Computed values

| crystal | symmetry | theory | lowest d–d excitation energy from the Bethe–Salpeter equation [eV] |
|---|---|---|---|
| rhombohedral Ca₉MnO₈(AsO₄)₂ | R-3m | the spin-polarised Bethe-Salpeter equation (on G0W0's levels from HSE06) | 2.74 |
| T′-phase La₂CuO₄ | - | the spin-polarised Bethe-Salpeter equation (on G0W0's levels from HSE06) | 2.09 |
| tetragonal MgNiO₂ | P4/mmm | the spin-polarised Bethe-Salpeter equation (on G0W0's levels from HSE06) | 1.17 |
| tetragonal Pb₂TiVO₆ | P4mm | the spin-polarised Bethe-Salpeter equation (on G0W0's levels from HSE06) | 1.19 |
| Ti2O3 | Pbcn | the spin-polarised Bethe-Salpeter equation (on G0W0's levels from HSE06) | 0.33 |
| triclinic CuTiO₃ | P-1 | the spin-polarised Bethe-Salpeter equation (on G0W0's levels from HSE06) | 1.34 |